Simulation summary

At the r2SCAN level, LiPt2Au9 (P-3m1) shows a min. optical phonon freq. at Γ (imag. as negative) of 36.16 cm-1.

According to r2SCAN, In2Ga3As4Bi (I-4m2) (remark: metallic, and in good metals electrons carry most of the heat; the lattice part leaves out scattering by electrons, so may be too high) has a min. optical phonon freq. at Γ (imag. as negative) of 20.47 cm-1, a directionally averaged lattice thermal conductivity κ_L at 300 K of 4.469 W/(m·K), a lattice thermal conductivity κ_⊥ (normal to c) at 300 K of 5.826 W/(m·K) and an orientation-averaged phonon thermal conductivity at 300 K for isotopically pure material of 4.518 W/(m·K).

At the PBEsol level, LaAuZn (P-6m2) shows a min. optical phonon freq. at Γ (imag. as negative) of 90.01 cm-1.

According to PET-OMAD-S (machine-learned potential), AuPd4In (P3m1) has a min. optical phonon freq. at Γ (imag. as negative) of 41.66 cm-1.

According to optB88-vdW, PtSi2 (Pnnm) has a min. optical phonon freq. at Γ (imag. as negative) of 91.84 cm-1.

According to SevenNet-0 (machine-learned potential), ScNi4Cu (F-43m) has a min. optical phonon freq. at Γ (imag. as negative) of 66.25 cm-1.

According to MACE-MPA-0 (machine-learned potential), Sr2AgAs (Fm-3m) has a min. optical phonon freq. at Γ (imag. as negative) of 73.67 cm-1.

According to r2SCAN, PdAlTe4 (C2/m) (-0.8% biaxial strain in the (001) plane) has a min. optical phonon freq. at Γ (imag. as negative) of 66.47 cm-1.

At the r2SCAN level, Ga2AlSb3 (I-4m2) (+3.6% uniaxial strain along [100]) shows a min. optical phonon freq. at Γ (imag. as negative) of 60.22 cm-1, a directionally averaged lattice thermal conductivity κ_L at 300 K of 32.98 W/(m·K), a lattice thermal conductivity κ_⊥ (normal to c) at 300 K of 35.37 W/(m·K) and an orientation-averaged phonon thermal conductivity at 300 K for isotopically pure material of 33.63 W/(m·K).

At the HSE06 level, MgAlGaSnAs4 (I-4) (at 4 GPa) shows a min. optical phonon freq. at Γ (imag. as negative) of 68.22 cm-1.

According to HSE06, YNbN2 (P63/mmc) (+1.5% biaxial strain in the (0001) plane) has a min. optical phonon freq. at Γ (imag. as negative) of 116.2 cm-1.

According to HSE06, ThSi2-type YSi2 (I4_1/amd) (+1.5% uniaxial strain along [100]) has a min. optical phonon freq. at Γ (imag. as negative) of 104.4 cm-1.

At the r2SCAN level, ordered Al0.5Sc0.5N (C2/m) (-3% biaxial strain in the (100) plane) shows a min. optical phonon freq. at Γ (imag. as negative) of 204.0 cm-1, a mean electronic dielectric constant ε_∞ of 7.218 and a direction-averaged n(0) of 2.687.

At the r2SCAN level, CsRb2MgBr5 (Immm) (+1.5% biaxial strain in the (100) plane) shows a min. optical phonon freq. at Γ (imag. as negative) of 37.55 cm-1, a mean electronic dielectric constant ε_∞ of 2.623 and a direction-averaged n(0) of 1.620.

According to PBEsol, rock-salt ScS (Fm-3m) (+2.4% uniaxial strain along [110]) has a min. optical phonon freq. at Γ (imag. as negative) of 314.0 cm-1.

According to HSE06, Ta2WO8 (Cm) (+2.25% biaxial strain in the (001) plane) has a min. optical phonon freq. at Γ (imag. as negative) of -340.9 cm-1.

According to PET-OMat-S+D3(BJ) (machine-learned potential), GaCl2I (C2/m) (at 3 GPa) has a min. optical phonon freq. at Γ (imag. as negative) of 18.02 cm-1.

At the r2SCAN level, ordered NaIn0.5Ga0.5H2 (Amm2) shows a min. optical phonon freq. at Γ (imag. as negative) of -47.78 cm-1.

At the r2SCAN level, Mg2C3 (C2/m) (+1.2% uniaxial strain along [001]) shows a min. optical phonon freq. at Γ (imag. as negative) of 232.2 cm-1.

According to r2SCAN, RbOsF6 (R-3m) has a min. optical phonon freq. at Γ (imag. as negative) of -42.97 cm-1.

According to r2SCAN, Bi2O2S (P-3m1) has a min. optical phonon freq. at Γ (imag. as negative) of 66.84 cm-1.

According to PET-OMat-S (machine-learned potential), MgCu2PbTe4 (I-42m) has a min. optical phonon freq. at Γ (imag. as negative) of 40.73 cm-1.

At the r2SCAN level, Ga4Al3As3Sb4 (R3m) shows a min. optical phonon freq. at Γ (imag. as negative) of 31.10 cm-1.

At the r2SCAN level, La2Co4Bi3As (Amm2) shows a min. optical phonon freq. at Γ (imag. as negative) of 17.92 cm-1.